HSE12s predicts that a lithium atom occupying a palladium lattice site (14-fold site) in Sc4IrPd3 intermetallic in #123 (1 in 12) has an electronic density of states near the Fermi level (within about 0.4 eV) of 0.491 states/eV per atom. PBEsol+D3(BJ) predicts that an isolated sheet of SbSe2 in #166 (1 layer) has a vacuum work function of 5.32 eV. HSE06 predicts that a (100) slab of KCuFCl2 in #140 (10.5 Å film) has a vacuum work function of 6.67 eV. HSE12 predicts that a neutral vacancy on the oxygen sublattice (site 2 of 3) in Ba2LaTi2O7 (barium lanthanum titanium oxide) in #139 (24-atom cell) has an electronic density of states near the Fermi level (within about 0.4 eV) of 0.241 states/eV per atom.